Computed values

Al$_2$Ru (space group I4/mmm), Na dopant on a Ru site (Na$_{Ru}$), 1 in 9 by PET-OMat-S (machine-learned potential) => substitution energy 4.40 eV
zinc-blende GaSb (space group F-43m), Rh substituting for Ga, 1 in 16 by PET-OMat-S (machine-learned potential) => substitution energy 0.97 eV
ordered Mg$_{0.5}$Zn$_{0.5}$O (space group I$\bar{4}$2d), Mn dopant on a Zn site (Mn$_{Zn}$), under +0.75% of biaxial strain in the (001) plane, 1 in 8 by vdW-DF => net spin magnetic moment per cell 5 Bohr magnetons, maximum atom-resolved spin moment 4.369 Bohr magnetons
δ-chromium by LDA => DOS within ~0.4 eV of E$_F$ 0.847 states/eV per atom
Nb4SiC2P (space group P-6m2), Sn substituting for Si, 1 in 4 by r²SCAN => DOS within ~0.4 eV of E$_F$ 0.367 states/eV per atom
Co$_4$RuSi$_5$ (space group P4/mmm) by r²SCAN => DOS within ~0.4 eV of E$_F$ 0.591 states/eV per atom
BaLaSr$_2$Zn (space group Cmcm) by SevenNet-l3i5 (machine-learned potential) => bulk modulus B$_0$ 18 GPa
ordered Ta$_2$W$_{0.5}$Mo$_{0.5}$ (space group P4/mmm), (110) facet, 6.8 Å film by PET-MAD-S 1.6 (machine-learned potential) => E$_{surf}$ 2.86 J/m^2
CuRhSe$_4$Sn (space group Imma) by GW (G0W0 from r2SCAN) => calculated width of the largest electronic gap close to E$_F$ 0.624 eV, calculated ε(lowest unoccupied) − ε(highest occupied) 0.624 eV
CdHgTe$_3$Zn (space group P3m1), In dopant on a Zn site (In$_{Zn}$) (site 2 of 2), 1 in 8 by r²SCAN => a 4.572 Å, lattice parameter c 22.27 Å, mean dopant-site bond length (CN = 4) 2.902 Å, change in average atomic volume 1.682 %
eulytine-type bismuth germanate, Ti dopant on a Bi site (Ti$_{Bi}$), 1 in 8 by r2SCAN+D3(BJ)-ATM => net spin magnetic moment per cell 1 Bohr magnetons, maximum atom-resolved spin moment 0.699 Bohr magnetons
Ti$_5$WZn$_2$ (space group I4/mmm), (100) facet, 9.0 Å film by r2SCAN+SOC (remark: doubtful: it includes the strain energy of another functional's geometry) => E$_{surf}$ 2.10 J/m^2
Al$_4$As$_2$B$_5$GaP$_8$ (space group Cm) by MACE-MPA-0 (machine-learned potential) => formation enthalpy -0.13 eV atom⁻¹
NSc$_3$Si (space group P4/mbm), (100) facet, 12.1 Å film by HSE06 (remark: doubtful: it includes the strain energy of another functional's geometry) => E$_{surf}$ 1.38 J/m^2
K2NiF4-type dicalcium silicate (space group I4/mmm), Au dopant on a Ca site (Au$_{Ca}$), 1 in 10 by r²SCAN => substitution energy 8.90 eV
BBi$_2$Sc$_4$ (space group I4/mmm), Sb dopant on a Bi site (Sb$_{Bi}$), 1 in 10 by N12 => DOS within ~0.4 eV of E$_F$ 0.630 states/eV per atom
Cr$_4$MoNb (space group F$\bar{4}$3m), Re dopant on a Mo site (Re$_{Mo}$), 1 in 4 by GGA-PBEsol => DOS within ~0.4 eV of E$_F$ 1.298 states/eV per atom
CrMn$_3$Pt$_{12}$ (space group Im$\bar{3}$m) by LDA => DOS within ~0.4 eV of E$_F$ 0.934 states/eV per atom, electron spin polarization in an energy window around E$_F$ 48.42 %, isotropic shear modulus μ (Hill approximation) 106.6 GPa, Hill-averaged Young's modulus 283.0 GPa, highest zone-center phonon frequency of the computed cell 215.7 cm⁻¹, maximum atom-resolved spin moment 3.628 Bohr magnetons
In$_5$Zn$_2$Zr$_4$ (space group P2/m) by PET-OMat-S (machine-learned potential) => bulk modulus B$_0$ 86 GPa
CaSnZn (space group Pnma) by r2SCAN+SOC (remark: doubtful: it includes the strain energy of another functional's geometry) => formation enthalpy -0.57 eV atom⁻¹
SrAgAl2Si (space group Imm2), (010) surface, 6.6 Å film by vdW-DF-C09 => DOS within ~0.2 eV of E$_F$ 0.406 states/eV per atom
Ti3S4Te2 (space group C2/m) by r2SCAN+D3(BJ) => DOS within ~0.4 eV of E$_F$ 0.341 states/eV per atom, isotropic shear modulus μ (Hill approximation) 21.17 GPa, Hill-averaged Young's modulus 51.24 GPa, Poisson's ratio ν$_H$ in the Hill approximation 0.210
La$_4$PdSn$_3$ (space group Pmm2), neutral Sn vacancy defect (Vac$_{Sn}$) (site 3 of 3), 32-atom cell by r²SCAN => average displacement of first-nearest-neighbor atoms away from the defect site -0.041 Å, maximum host-atom displacement Δr$_{max}$ 0.107 Å
Rh$_2$Ti$_2$Y (space group I4/mmm), neutral Rh vacancy defect (Vac$_{Rh}$), 25-atom cell by r²SCAN => average displacement of first-nearest-neighbor atoms away from the defect site -0.058 Å, maximum host-atom displacement Δr$_{max}$ 0.155 Å
AlIn$_5$ (space group Cmmm), neutral Al vacancy defect (Vac$_{Al}$), 36-atom cell by HSE06 => DOS within ~0.4 eV of E$_F$ 0.410 states/eV per atom
AlB2-type YB2 (space group P6/mmm), Lu substituting for Y, 1 in 8 by r2SCAN+rVV10 (remark: doubtful: it includes the strain energy of another functional's geometry) => substitution energy -0.29 eV
cesium peroxide (space group Cmce), (110) facet, 8.0 Å film by HSE06 => calculated direct band gap 1.921 eV
N$_4$YZr$_4$ (space group I4/m), (001) facet, 6.8 Å film by PET-OMAD-S (machine-learned potential) => E$_{surf}$ 1.48 J/m^2
Ca$_2$O$_4$V (space group Pbam), (010) facet, 4.6 Å film by HSE06 => magnetic moment per atom 0.14 μB/atom
GaSbSr (space group Pnma), (100) facet, 12.1 Å film by PET-OMAD-S (machine-learned potential) => E$_{surf}$ 0.80 J/m^2
Hf4CuSi (space group P4/mcc) by HSE06 => DOS within ~0.4 eV of E$_F$ 0.764 states/eV per atom
AsBrClPSr$_4$ (space group P2/m) by HSE06 => mass per unit volume 3.727 g cm⁻³, mean NN distance 3.087 Å, a 7.740 Å, b 4.490 Å, lattice parameter c 7.780 Å, ∠(a, c) of the conventional cell 109.5 degrees